First-principles data

At the r2SCAN level, a neutral missing O atom (VO) in Ruddlesden-Popper Sr3Fe2O6 [No. 139] shows a change of the net moment by a vacancy of 0.00 μB.
At the r2SCAN level, a neutral missing O atom (VO) in CaFe2O4-type strontium yttrium oxide shows a change of the net moment by a vacancy of 0.00 μB.
According to r²SCAN+rVV10, a neutral missing O atom (VO) in scheelite-type silver perrhenate has a change of the net moment by a vacancy of 0.00 μB.
According to r2SCAN, a neutral missing Ca atom (VCa) in Ca2Pt2Al [No. 43] has a change of the net moment by a vacancy of 0.00 μB.
According to r²SCAN+rVV10, a neutral missing Al atom (VAl) in InAlSb2 [No. 115] has a change of the net moment by a vacancy of 0.00 μB.
At the r2SCAN level, a neutral missing Zn atom (VZn) in MgZn3S4 [No. 215] shows a change of the net moment by a vacancy of 1.98 μB.
According to r2SCAN, a neutral missing C atom (VC) in Zr2TaC2 [No. 47] has a change of the net moment by a vacancy of 0.00 μB.
According to r2SCAN, a neutral Fe vacancy in FePd6In [P4/mmm] has a change of the net moment by a vacancy of -3.97 μB.
At the r²SCAN+rVV10 level, a neutral missing Se atom (VSe) in rock salt barium selenide shows a change of the net moment by a vacancy of 0.96 μB.
At the r2SCAN level, a neutral Ag vacancy in KAg6Se4 [I4/mmm] shows a change of the net moment by a vacancy of 0.00 μB.
At the r2SCAN level, a neutral O vacancy in Y2ZrO5 [Pnma] shows a change of the net moment by a vacancy of 0.00 μB.
At the r2SCAN level, a neutral missing Sn atom (VSn) in SrAuSn3 [No. 107] shows a change of the net moment by a vacancy of 0.00 μB.
At the r2SCAN level, a neutral missing Cu atom (VCu) in LuCuS2 [No. 156] shows a change of the net moment by a vacancy of 0.00 μB.
At the r²SCANh level, a neutral missing Br atom (VBr) in Sr2AsBr [No. 166] shows a change of the net moment by a vacancy of 1 μB.
According to r²SCAN+rVV10, a neutral missing Br atom (VBr) in La4AuBr5 [No. 12] has a change of the net moment by a vacancy of 0.00 μB.
According to r2SCAN, a neutral missing O atom (VO) in Zr6Si2O15 [No. 8] has a change of the net moment by a vacancy of 0.00 μB.
At the r2SCAN level, a neutral missing O atom (VO) in TaNbO5 [No. 62] (remark: unsure) shows a change of the net moment by a vacancy of 0.00 μB.
According to r2SCAN, a neutral N vacancy in Y3ZrN4 [Cmmm] has a change of the net moment by a vacancy of 0.00 μB.
At the r2SCAN level, a neutral N vacancy in Ta4Fe2N [Fd-3m] shows a change of the net moment by a vacancy of -0.04 μB.
At the r2SCAN level, a neutral missing Ag atom (VAg) in wurtz-stannite Ag2CdGeS4 shows a change of the net moment by a vacancy of 0.00 μB.
At the r2SCAN level, a neutral O vacancy in TiAs2O7 [C2/c] shows a change of the net moment by a vacancy of 0.00 μB.
According to r2SCAN, a neutral N vacancy in ZnZr6N4 [Cmcm] has a change of the net moment by a vacancy of 0.00 μB.
According to r2SCAN, a neutral Zn vacancy in HfZrZnN [Cmcm] has a change of the net moment by a vacancy of 0.00 μB.
According to r2SCAN, a neutral missing O atom (VO) in monoclinic zirconia [No. 14] has a change of the net moment by a vacancy of 0.00 μB.